{"formula": "beta-BiCsS2", "xc": "r²SCAN+rVV10", "electron DOS mass m_de [mₑ]": 0.96, "N_C (300 K) [cm⁻³]": 2.4e+19, "energy separation between the two lowest conduction bands [eV]": 0.55, "hole effective mass m_p* [mₑ]": 1.9, "valence-band density-of-states effective mass [mₑ]": 3.7, "effective density of states in the valence band at 300 K [cm⁻³]": 1.8e+20}
{"formula": "Cu5BaP3", "sg": "Cmcm, orthorhombic", "xc": "DFT (r2SCAN)", "mean Ba Bader volume [Å³]": 23.7, "mean Cu Bader volume [Å³]": 12.2, "mean P Bader volume [Å³]": 18.8}